Task: estimate the BEEF-vdW result for the (100) surface of orthorhombic LaBiO3 [No. 62] (thickness t = 6.5 Å).
Answer: electron affinity (EA) 3.14 eV

Q: What does BEEF-vdW give for the (110) surface of tetragonal Ga2SiS [No. 122] (thickness t = 11.7 Å)?
A: The electron affinity (EA) is 4.27 eV.

Q: What does MVS give for the (001) surface of monoclinic InHBr [No. 12] (thickness t = 4.5 Å)?
A: The electron affinity (EA) is 2.35 eV.

Q: What does HSE06 give for the (110) surface of In2F3 [C2/m] (8.2 Å film)?
A: The electron affinity (EA) is 3.14 eV.

Q: What does r²SCAN give for the (110) surface of tetragonal Zn2PAt [No. 122] (thickness t = 4.2 Å)?
A: The electron affinity (EA) is 3.15 eV.

Task: estimate the HSEsol+SOC result for the (010) surface of orthorhombic ordered In0.6Al0.4As0.8Sb0.2 [No. 44] (thickness t = 8.5 Å).
Answer: electron affinity (EA) 3.88 eV

Task: estimate the GGA-PBEsol result for the (11-20) surface of 15R-ZnS (thickness t = 7.6 Å).
Answer: electron affinity (EA) 3.52 eV
Experimentally, ZnS (phase not stated) has an electron affinity of 3.9 eV (300 K).

Q: What does r²SCAN give for the neutral point defect Se_Te in a sheet of ordered MoSe1.5Te0.5 (calculated in a cell of 36 atoms) (remark: doubtful)?
A: The electron affinity (EA) is 4.24 eV.

Q: What does TASK give for the (11-20) surface of rhombohedral ordered MgSe0.5Te0.5 [No. 166] (thickness t = 6.0 Å)?
A: The electron affinity (EA) is 2.67 eV.

Task: estimate the HSE12s result for the (11-20) surface of rhombohedral FrLuSe2 [No. 166] (thickness t = 8.2 Å).
Answer: electron affinity (EA) 1.95 eV

Q: What does r²SCAN give for the (010) surface of monoclinic TlHfS2Cl [No. 11] (thickness t = 12.8 Å)?
A: The electron affinity (EA) is 4.31 eV.

Q: What does LDA give for a sheet of rhombohedral TeSe2 [No. 166] (1-layer)?
A: The electron affinity (EA) is 5.24 eV.

Q: What does r²SCAN give for a sheet of trigonal InGeTe3 [No. 162] (1-layer)?
A: The electron affinity (EA) is 4.23 eV.

Task: estimate the r²SCAN+rVV10 result for the (001) surface of Ca3InN3 [Cmcm] (5.0 Å film).
Answer: electron affinity (EA) 2.91 eV

Q: What does LDA give for the (11-20) surface of rhombohedral ZnGeN2 [No. 160] (thickness t = 6.4 Å)?
A: The electron affinity (EA) is 5.13 eV.

Q: What does r²SCAN+D3(BJ) give for a sheet of ZrP2O6F2 [P-3m1] (3 layers)?
A: The electron affinity (EA) is 3.47 eV.

Task: estimate the v2-sregTM result for the (001) surface of low-cristobalite BeF2 (thickness t = 6.6 Å).
Answer: electron affinity (EA) 2.53 eV

Task: estimate the HSE12 result for the (100) surface of orthorhombic SrO2 [No. 63] (thickness t = 10.3 Å).
Answer: electron affinity (EA) 0.99 eV

Q: What does HSE06 give for the (100) surface of tetragonal ordered MgSn0.5Si0.5As2 [No. 82] (thickness t = 15.0 Å)?
A: The electron affinity (EA) is 3.54 eV.

Task: estimate the r²SCAN+D3(BJ) result for the (100) surface of orthorhombic NaCaClBr2 [No. 63] (thickness t = 8.2 Å).
Answer: electron affinity (EA) 2.23 eV

Q: What does GGA-PBEsol give for the (001) surface of Na2Li2HfO4 [C2/m] (18.4 Å film) (remark: doubtful: two programs disagree under PBEsol)?
A: The electron affinity (EA) is 1.07 eV.

Task: estimate the r²SCAN result for the (110) surface of cubic Cs2NaCrF6 [No. 225] (thickness t = 6.1 Å).
Answer: electron affinity (EA) 1.71 eV

Task: estimate the mBEEF result for a sheet of Ge4Se3Te [P21/m] (1 layer).
Answer: electron affinity (EA) 3.45 eV

Task: estimate the r²SCAN result for the (010) surface of SnBiSe3 [P21/m] (8.1 Å film).
Answer: electron affinity (EA) 4.08 eV

Task: estimate the GGA-PBEsol result for the (010) surface of monoclinic PbHfO3 [No. 11] (thickness t = 8.6 Å).
Answer: electron affinity (EA) 2.39 eV

Q: What does WC give for a (001) film of BaMgS2 (thickness ≈ 9 Å, indices referred to the ordered cell, Sr substituted for the outermost Ba)?
A: The electron affinity (EA) is 2.03 eV.

Task: estimate the HSE06@PBE result for the (100) surface of orthorhombic CdSeO4 [No. 31] (thickness t = 9.9 Å).
Answer: electron affinity (EA) 5.21 eV

Task: estimate the r²SCAN result for the (010) surface of monoclinic Hg2ZnSeTe2 [No. 8] (thickness t = 8.8 Å).
Answer: electron affinity (EA) 4.19 eV

Q: What does r²SCAN+D3(BJ) give for the (101) surface of tetragonal CsIF [No. 139] (thickness t = 8.5 Å)?
A: The electron affinity (EA) is 2.45 eV.

Task: estimate the r²SCAN+D3(BJ)-ATM result for a sheet of monoclinic GeAsSe [No. 12] (5L).
Answer: electron affinity (EA) 4.25 eV

Q: What does TPSS give for the (11-20) surface of CdHgO2 [R-3m] (5.2 Å film)?
A: The electron affinity (EA) is 4.09 eV.

Task: estimate the LDA result for a sheet of monoclinic In3Ga3Se4Te2 [No. 8] (1-layer) (remark: doubtful).
Answer: electron affinity (EA) 4.26 eV